Computed values

crystal  symmetry  case  functional  remark  highest-frequency Γ mode without LO–TO splitting [cm-1]
As2 Se3  P3̄m1  pressurized to 1 GPa  r2SCAN+D3(BJ)  without LO-TO splitting  265
YCo2Sn  Fm-3m  -  HSE  doubtful; without LO-TO splitting  209
S6 Se2 Sn3 Zr1  R3̄m  -  PET-MAD-S 1.6 (machine-learned potential)  without LO-TO splitting  329
C5 Ge1 Si5 Sn1  P3m1  -  GGA-PBEsol  without LO-TO splitting  867
FrScTe2  P63/mmc  -  PET-MAD-S 1.6 (machine-learned potential)  without LO-TO splitting  235
V6Mo3MnCr2  Cmmm  +2.4% uniaxial strain along [010]  GGA-PBEsol  without LO-TO splitting  338
GaAl4N2As3  I-4m2  on the lattice of GaAl4N2P3  r²SCAN  without LO-TO splitting  601
In4GaP3Sb2  R3m  at 8 GPa  GGA-PBEsol  without LO-TO splitting  361
intermetallic MnCo₂Ga₃  P4/mmm  -2.4% equibiaxial strain in (110)  r²SCAN  without LO-TO splitting  269
intermetallic Sc₅Ru  C2/m  -  GGA-PBEsol  without LO-TO splitting  268
intermetallic Ag₃Al₅  P6̄m2  -  PET-OMat-S (machine-learned potential)  without LO-TO splitting  309
intermetallic Zr₄PdAg  Cmmm  -  GGA-PBEsol  without LO-TO splitting  218